First-principles data

Compound; Space group; System; Theory; Remark; Result
hydroxylated α-Al2O3(0001), with 15.3 bridging OH per nm²; -; "reaction O-H* + O-Co(C5H5)* → (O)2Co* + CpH (later ligand exchange; following O-H* + CoCp2 → O-Co(C5H5)* + CpH; the grafted Co is bonded to one O and two OH of the surface), 1.37 nm² cell"; r2SCAN+rVV10; "the reference surface isn't in its lowest form; the surface rearranged as it relaxed"; "net Bader charge of the reacting O atom at the saddle point -1.45 e; net Bader charge of the reacting H atom at the saddle point 0.38 e; net Bader charge of the reacting Co atom at the saddle point 1.24 e"
Heusler LiPd2Ge; #225; relaxed using the r2SCAN functional; LAK; the lattice has imaginary phonons at 295 K in one or more functionals; "ballistic conductance per unit area across the (001) plane 0.964 ×10¹⁵ S/m²; ballistic conductance per unit area across the (110) plane 0.953 ×10¹⁵ S/m²; ballistic conductance per unit area across the (111) plane 0.965 ×10¹⁵ S/m²"
gaseous NiHCl; -; name: chlorohydridonickel; ωB97M-V//ωB97X-D3(BJ); not checked against measurements; "vertical ionization energy 11.07 eV; IE_ad (rearranged cation structure) 8.14 eV; vertical electron affinity 2.29 eV; adiabatic electron affinity (EA_a) 2.52 eV; vertical photodetachment energy of the anion 2.62 eV"
bare Ru(0001) versus bare amorphous Al2O3; -; initial uptake of bis(ethylcyclopentadienyl)ruthenium with no inhibitor, precursor partial pressure 10 Pa; transition-state theory on rev-vdW-DF2//r2SCAN+rVV10 (no better than guessing on published processes); "this method missed its lab check on sticking probabilities; first steps on ideal surfaces, not a film's selectivity; one patch of a glass that a learned potential made; the limits are for a further step that takes 1 s or no time; this approach missed its lab check on selectivity; uptake on Ru(0001) may be too high; uptake on bare Al2O3 may be too high"; "lower limit of log10 of the uptake rate on Ru(0001) over that on bare Al2O3 (150 °C) 0.0; lower limit of log10 of the uptake rate on Ru(0001) over that on bare Al2O3 (250 °C) 12.1; lower limit of log10 of the uptake rate on Ru(0001) over that on bare Al2O3 (350 °C) 10.9; upper limit of log10 of the uptake rate on Ru(0001) over that on bare Al2O3 (150 °C) 21.8; upper limit of log10 of the uptake rate on Ru(0001) over that on bare Al2O3 (250 °C) 21.0; upper limit of log10 of the uptake rate on Ru(0001) over that on bare Al2O3 (350 °C) 20.5"